## NiAl (nickel monoaluminide) (space group Pm-3m, No. 221), free-standing 0.91 nm diameter [100] nanowire, 16-atom Al8Ni8 repeat unit, axial transport at 300 K
PBEsol on rescaled r²SCAN geometries results
remark: not checked against measurements; functionals differ widely on its moments
Sharvin conductance: 11.4 G₀
Sharvin conductance per unit area: 1.35 ×10¹⁵ S/m²
ballistic conductance per unit area relative to bulk: 1.36
bulk-normalized conductivity (CRTA, same τ as bulk): 0.773

## Mo (molybdenum) (space group Im-3m, No. 229), free-standing 0.62 nm diameter [100] nanowire, temperature 300 K, axial current flow, 6 atoms in the 1D unit cell
RPBE on rescaled r²SCAN geometries results
remark: not checked against measurements; very sensitive to the Fermi level
Sharvin conductance: 3.45 G₀
Sharvin conductance per unit area: 0.886 ×10¹⁵ S/m²
ballistic conductance per unit area relative to bulk: 0.710
bulk-normalized conductivity (CRTA, same τ as bulk): 0.409

## TiN (titanium(III) nitride) (space group Fm-3m, No. 225), free-standing 1.19 nm diameter [100] nanowire, 50-atom Ti25N25 repeat unit, axial transport at 300 K
r²SCAN results
remark: not checked against measurements
ballistic Landauer conductance at μ − EF = -0.2 eV: 14.6 G₀
ballistic Landauer conductance at μ − EF = -0.1 eV: 15.2 G₀
ballistic Landauer conductance at μ − EF = +0.1 eV: 15.0 G₀
ballistic Landauer conductance at μ − EF = +0.2 eV: 14.1 G₀

## Co (cobalt metal) (space group Fm-3m, No. 225), free-standing 0.48 nm diameter [100] nanowire, temperature 300 K, axial current flow, 6 atoms in the 1D unit cell
PBEsol results
remark: not checked against measurements
Sharvin conductance: 3.23 G₀
Sharvin conductance per unit area: 1.39 ×10¹⁵ S/m²
ballistic conductance per unit area relative to bulk: 0.798
bulk-normalized conductivity (CRTA, same τ as bulk): 1.13
relative contribution of the majority spin channel to the total ballistic conductance: 47 %

## MoSi2 (moly disilicide) (space group I4/mmm, No. 139), free-standing 0.8 nm diameter [100] nanowire, 12-atom Mo4Si8 repeat unit, axial transport at 300 K
RPBE on rescaled r²SCAN geometries results
remark: not checked against measurements
Sharvin conductance: 3.60 G₀
Sharvin conductance per unit area: 0.547 ×10¹⁵ S/m²
ballistic conductance per unit area relative to bulk: 4.90
bulk-normalized conductivity (CRTA, same τ as bulk): 1.92

## Au (gold) (space group Fm-3m, No. 225), free-standing 1.04 nm diameter [110] nanowire, temperature 300 K, axial current flow, 14 atoms in the 1D unit cell
PBEsol + non-self-consistent spin-orbit coupling on rescaled r²SCAN geometries results
remark: not checked against measurements
Sharvin conductance: 11.7 G₀
Sharvin conductance per unit area: 1.10 ×10¹⁵ S/m²
ballistic conductance per unit area relative to bulk: 1.20
bulk-normalized conductivity (CRTA, same τ as bulk): 1.07

## CoSi2 (cobalt disilicide) (space group Fm-3m, No. 225), free-standing 0.46 nm diameter [110] nanowire, 5-atom Co2Si3 repeat unit, axial transport at 300 K
r²SCAN results
remark: not checked against measurements; magnetic here, unlike the bulk, perhaps spuriously; functionals differ widely on its moments; a lower magnetic state may have been missed
ballistic Landauer conductance at μ − EF = -0.2 eV: 3.45 G₀
ballistic Landauer conductance at μ − EF = -0.1 eV: 3.48 G₀
ballistic Landauer conductance at μ − EF = +0.1 eV: 2.96 G₀
ballistic Landauer conductance at μ − EF = +0.2 eV: 3.01 G₀

## Ag (metallic silver) (space group Fm-3m, No. 225), free-standing 1.31 nm diameter [111] nanowire, temperature 300 K, axial current flow, 55 atoms in the 1D unit cell
RPBE on rescaled r²SCAN geometries results
remark: not checked against measurements; the k-mesh may miscount a channel
ballistic Landauer conductance at μ − EF = -0.2 eV: 8.21 G₀
ballistic Landauer conductance at μ − EF = -0.1 eV: 9.56 G₀
ballistic Landauer conductance at μ − EF = +0.1 eV: 9.03 G₀
ballistic Landauer conductance at μ − EF = +0.2 eV: 10.4 G₀

## MoP (space group P-6m2), free-standing 1.2 nm diameter [10-10] nanowire, 44 atoms per repeat, as Mo22P22, 300 K, current along the wire
PBEsol on rescaled r²SCAN geometries results
remark: not checked against measurements; functionals differ widely on its moments; the k-mesh may miscount a channel
Sharvin conductance: 3.25 G₀
Sharvin conductance per unit area: 0.226 ×10¹⁵ S/m²
ballistic conductance per unit area relative to bulk: 0.364
bulk-normalized conductivity (CRTA, same τ as bulk): 0.0752
relative contribution of the majority spin channel to the total ballistic conductance: 49 %

## TiAl (space group P4/mmm), free-standing 0.47 nm diameter [110] nanowire, indices of the four-atom cell, 3 atoms per repeat, as Al2Ti, 300 K, current along the wire
r²SCAN results
remark: not checked against measurements; the relaxation wasn't fully converged; magnetic here, unlike the bulk, perhaps spuriously; another spin state competes
ballistic Landauer conductance at μ − EF = -0.2 eV: 2.49 G₀
ballistic Landauer conductance at μ − EF = -0.1 eV: 2.49 G₀
ballistic Landauer conductance at μ − EF = +0.1 eV: 2.06 G₀
ballistic Landauer conductance at μ − EF = +0.2 eV: 2.64 G₀

## Al3Sc (scandium trialuminide) (space group Pm-3m, No. 221), free-standing 1.68 nm diameter [111] nanowire, 92-atom Al69Sc23 repeat unit, axial transport at 300 K
r²SCAN results
remark: not checked against measurements; the k-mesh may miscount a channel
Sharvin conductance: 5.84 G₀
Sharvin conductance per unit area: 0.204 ×10¹⁵ S/m²
ballistic conductance per unit area relative to bulk: 0.374
bulk-normalized conductivity (CRTA, same τ as bulk): 0.0784

## RhSi (rhodium monosilicide) (space group P2_13, No. 198), free-standing 0.46 nm diameter [100] nanowire, 6-atom Rh3Si3 repeat unit, axial transport at 300 K
r²SCAN results
remark: not checked against measurements; partly reconstructed from the ideal cut
Sharvin conductance: 3.00 G₀
Sharvin conductance per unit area: 1.41 ×10¹⁵ S/m²
ballistic conductance per unit area relative to bulk: 14.8
bulk-normalized conductivity (CRTA, same τ as bulk): 30.0

## Rh (elemental rhodium) (space group Fm-3m, No. 225), free-standing 0.98 nm diameter [100] nanowire, temperature 300 K, axial current flow, 21 atoms in the 1D unit cell
PBEsol + non-self-consistent spin-orbit coupling on rescaled r²SCAN geometries results
remark: not checked against measurements; functionals differ widely on its moments
ballistic Landauer conductance at μ − EF = -0.2 eV: 9.85 G₀
ballistic Landauer conductance at μ − EF = -0.1 eV: 9.99 G₀
ballistic Landauer conductance at μ − EF = +0.1 eV: 8.29 G₀
ballistic Landauer conductance at μ − EF = +0.2 eV: 8.10 G₀

## IrSi (iridium monosilicide) (space group Pnma, No. 62), free-standing 0.58 nm diameter [010] nanowire, 6-atom Ir3Si3 repeat unit, axial transport at 300 K
r²SCAN results
remark: not checked against measurements; magnetic here, unlike the bulk, perhaps spuriously; its moments gain little, and may vanish with more k-points
Sharvin conductance: 1.86 G₀
Sharvin conductance per unit area: 0.552 ×10¹⁵ S/m²
ballistic conductance per unit area relative to bulk: 0.811
bulk-normalized conductivity (CRTA, same τ as bulk): 0.707
relative contribution of the majority spin channel to the total ballistic conductance: 48 %

## W (wolfram) (space group Im-3m, No. 229), free-standing 0.44 nm diameter [100] nanowire, temperature 300 K, axial current flow, 3 atoms in the 1D unit cell
r²SCAN results
remark: not checked against measurements; magnetic here, unlike the bulk, perhaps spuriously; very sensitive to the Fermi level
ballistic Landauer conductance at μ − EF = -0.2 eV: 2.08 G₀
ballistic Landauer conductance at μ − EF = -0.1 eV: 1.20 G₀
ballistic Landauer conductance at μ − EF = +0.1 eV: 2.00 G₀
ballistic Landauer conductance at μ − EF = +0.2 eV: 2.88 G₀

## WSi2 (tungsten silicide) (space group I4/mmm, No. 139), free-standing 0.58 nm diameter [110] nanowire, 9-atom W3Si6 repeat unit, axial transport at 300 K
PBEsol on rescaled r²SCAN geometries results
remark: not checked against measurements; partly reconstructed from the ideal cut
Sharvin conductance: 3.89 G₀
Sharvin conductance per unit area: 1.14 ×10¹⁵ S/m²
ballistic conductance per unit area relative to bulk: 8.26
bulk-normalized conductivity (CRTA, same τ as bulk): 6.35
relative contribution of the majority spin channel to the total ballistic conductance: 51 %